Simulation summary

- O_i near SiO2/4H-SiC on the polar (0001) and (0001̄) faces (model 3), 2.8 Å into the amorphous SiO2 from interface 1, the Si face, (0001), of 4H-SiC against SiO2, bonded to 2 Si at charge 0, bonded to 2 Si at charge -2: r²SCAN (remark: one site in one model; the same calculation in HSE06 missed its lab check) (-1/-2) charge transition level above the VBM of 4H-SiC 1.56 eV
- hexagonal La2O3, Ni-for-La substitution (Ni_La), charge -1, spin 1, about C3v symmetry, nucleus: O with 1 Ni at 2.03 Å and 3 La at 2.41 to 2.48 Å, 2.03 Å from the atom with the most spin, mean of 3 alike: PBEsol on HSE06 geometries isotropic hyperfine parameter a for ¹⁷O -8.04 MHz, axial component of the ¹⁷O hyperfine tensor, (A∥ − A_iso)/2 -3.60 MHz, nuclear quadrupole coupling constant of ¹⁷O -2.89 MHz, Voronoi spin population of the atom 0.084 electrons
- alpha-Al2O3 (space group R-3c), Mg-for-Al substitution complexed with a Si-for-Al substitution (Mg_Al–Si_Al), charge -1, spin 1/2, about C1 symmetry, nucleus: O with 3 Al at 1.79 to 1.92 Å, 2.35 Å from the atom with the most spin: HSE (remark: this charge is never the stable one) principal component of A(¹⁷O) with the smallest absolute value -94.6 MHz, ¹⁷O principal hyperfine coupling constant (middle by magnitude) -94.8 MHz, ¹⁷O A-tensor eigenvalue of largest magnitude -135 MHz, A_iso^core(¹⁷O) 9.23 MHz
- reaction Mo(PhMe)2(g) + chd(g) → Mo(s) + cyclo[CH2CH2CH2CH2CHCH](g) + 7/3 C6H6(g), chd: 1,3-cyclohexadiene: ωB97M-V with measured sublimation enthalpies (remark: this method missed its lab check) ΔH(298 K) of reaction -2.28 eV
- reaction Ni(CH2CHCH2)2* → Ni(CH2CHCH2)(CH2CCH2)* + H* on Ni-terminated δ-Ni2Si(100) (axes b < a < c) precovered with 8.6 SiCl per nm², 1.05 nm² surface supercell: RPBE//rev-vdW-DF2 (remark: the layer has a lower arrangement that the search missed; the surface itself rearranges; the layer rearranges into a higher form than its reference, and a lower one may exist; the barrier may be too low, as DFT didn't follow the whole path) apparent activation energy relative to the gas-phase reactant 6.42 eV
- AlN(10-10), with one OH on each top Al and one H on each top N, N atom (in C8H25HfN4; bonded to 2 C and Hf; one of 3 alike) of reacted Hf(NMe2)4 (split into C6H18HfN3 (on O) and C2H7N (with H from the slab, with no bond to the surface)), coverage 1.08 per nm²: r2SCAN on r2SCAN+rVV10 geometries (remark: the surface is metastable, as it has a lower form; other products may be lower) Bader atomic charge q(N) in the electronic ground state -1.30 e, Bader charge on N in the core-hole state, including the charge of the hole -1.21 e, adsorbate's uptake of Bader electrons in response to core ionisation (overstates the charge transfer) 0.13, range of initial-state N 1s core-level shifts among like atoms (max − min) 0.19 eV
- zinc-blende CdTe (space group F-43m), Ta on Cd's site, charge +3, atom: Te with 1 Ta at 2.64 Å and 3 Cd at 3.08 Å, 2.6 Å from the defect: r²SCAN ground-state q_Bader(Te) -0.64 e, Bader charge difference Δq of Te (defective minus pristine crystal) -0.04 e
- Mg1 O1, Ti-for-Mg substitution complexed with a missing Mg atom (Ti_Mg–V_Mg), charge +1, spin 1/2, about Cs symmetry, nucleus: Ti with 6 O at 1.87 to 2.11 Å, part of the defect, 4.57 Å from the atom with the most spin: PBEsol on HSE06 geometries (remark: transition-metal guests' couplings missed their lab check; HSE06, which gave the structure, may spread the hole too far) ⁴⁷Ti isotropic hyperfine coupling constant 0.01 MHz, axial component of the ⁴⁷Ti hyperfine tensor, (A∥ − a_iso)/2 -0.04 MHz
- amorphous Ga2O3, Ga atom (bonded to 5 O; 3.84 Å from the defect) at interstitial H (charge -1; as H on metal; nearest metals Ga at 1.5 Å, Ga at 2.6 Å, Ga at 2.6 Å, Ga at 2.7 Å and Ga at 3.4 Å): r²SCAN (remark: such values missed their lab check; a learned potential made the glass; usually not the lowest form at this charge) ⁷¹Ga quadrupole coupling constant (C_Q) 23.2 MHz, electric-field-gradient (EFG) asymmetry η 0.79
- amorphous Ti35Al15N50 with one Ti atom replaced by B, averaged over sites: PBEsol on r2SCAN geometries (remark: not checked against measurements; a learned potential made the glass; some hops differ from the host atom's; only 2 sites gave a value; sites were chosen for an easy hop of the host's atom) binding energy to a neighboring Ti vacancy (positive = attractive) 0.44 eV
- Si2H6* → SiH3SiH2* + H* step on Si-terminated CoSi2(111) at a PF3 precoverage of 1.8 nm⁻², 1.12 nm² surface supercell: harmonic transition-state theory on r2SCAN+rVV10//rev-vdW-DF2 (remark: the same calculation in rev-vdW-DF2 missed its lab check on clean surfaces' barriers; the barrier may be far too high, as the top wasn't joined to the reactant; any barrier to entering the layer is left out; no saddle, as the path falls straight to the products) log₁₀ of the reaction probability per gas-surface collision at 300 °C, without blocking by the layer -0.9
- Al (space group Fm-3m), Cu-Ti pair (Cu on Al's site and Ti on Al's site), 108-site supercell, pair separation 4.03 Å, lattice-site separation 3.99 Å, 4 common host neighbors: PBEsol on rescaled r2SCAN geometries (remark: the same calculation in r2SCAN missed its lab check on indium's pairs in Cu and Ag; may not be converged with the k-mesh) E_b (positive if bound) 0.014 eV
- Rh in place of one Nb atom 2.2 Å below the Nb(110) surface: r2SCAN+rVV10 on rescaled rev-vdW-DF2 geometries (remark: the same calculation in rev-vdW-DF2 missed its lab check on pure metals) ΔE_sub (Rh from Rh(s), Nb to Nb(s)) -0.97 eV, segregation energy relative to the equivalent site 4.6 Å below the surface (negative if this site is favored) 0.50 eV
- gas-phase reaction W(CO)5(NH3) → W(CO)4(NH3) + CO: a collision-limit estimate on ωB97M(2)//PBE0-D3(BJ) (remark: not checked against measurements) upper bound on log10(k∞/s⁻¹) at 200 °C -1.1, upper bound on log10(k∞/s⁻¹) at 300 °C 2.3, upper bound on log10(k∞/s⁻¹) at 400 °C 4.7
- Ge (space group Fd-3m), interstitial F at the perfect screw dislocation, Burgers vector 1/2⟨110⟩, line along ⟨110⟩, core structure: glide set, reconstructed with a double period, one defect per 16.1 Å of line: HSE06 on r2SCAN geometries (remark: not checked against measurements; an electronic state is unsure) lowest-formation-energy charge state in the dislocation core, E_F − E_V = 48% of E_g 1 e, most stable charge state in the bulk with the Fermi level 48% of the way up the gap -1 e, bulk defect level (+1/-1) above E_v 0.14 eV
- amorphous oxide with a metal composition of In:Ga:Zn = 1:1:2, O atom (bonded to 2 In and 2 Zn; 3.10 Å from the defect) at an O vacancy holding two H (charge +2; as one H on metal and a hydroxyl; the missing O was bonded to 2 In and 2 Zn; nearest metals Zn at 1.9 Å, In at 2.2 Å, In at 2.5 Å, Zn at 2.6 Å and Ga at 3.3 Å): r²SCAN (remark: such values missed their lab check; a learned potential made the glass) ¹⁷O QCC (C_Q) 2.26 MHz, electric-field-gradient (EFG) asymmetry η 0.83